Simulation summary

1. aluminum nitride, Zr–Ge complex (Zr_Al–Ge_Al), charge -1, spin 1/2, about Cs symmetry, nucleus: N with 3 Al at 1.86 to 1.90 Å and 1 Ge at 2.00 Å, 2.95 Å from the atom with the most spin: DD-PBE0 on HSE06 geometries ¹⁴N isotropic hyperfine coupling constant 1.39 MHz, dipolar hyperfine coupling T of ¹⁴N (A∥ = A_iso + 2T) 0.93 MHz, ¹⁴N nuclear quadrupole coupling constant 0.90 MHz, site spin magnetisation (Voronoi-cell integration) 0.028 electrons
2. gallium nitride, Li–As complex (Li_Ga–As_N), charge -1, spin 1/2, about C3v symmetry, nucleus: N with 3 Ga at 1.89 to 1.90 Å and 1 Li at 1.96 Å, 3.05 Å from the atom with the most spin, mean of 3 alike: HSE06 ¹⁴N isotropic hyperfine coupling constant 14.1 MHz, dipolar hyperfine coupling T of ¹⁴N (A∥ = A_iso + 2T) 4.45 MHz, ¹⁴N nuclear quadrupole coupling constant -1.83 MHz, asymmetry of the EFG tensor 0.21, site spin magnetisation (Voronoi-cell integration) 0.087 electrons, site-projected net spin of s character (PAW sphere) 0.006 electrons
3. cubic boron nitride, H–vacancy complex (H_i–Vac_B), charge 0, spin 1, about C3v symmetry, nucleus: N with 3 B at 1.51 to 1.53 Å, with the most spin, mean of 3 alike: r2SCAN on HSE06 geometries (remark: in a test radical the isotropic part was over 25% off the all-electron value) ¹⁴N isotropic hyperfine coupling constant 25.7 MHz, dipolar hyperfine coupling T of ¹⁴N (A∥ = A_iso + 2T) 13.5 MHz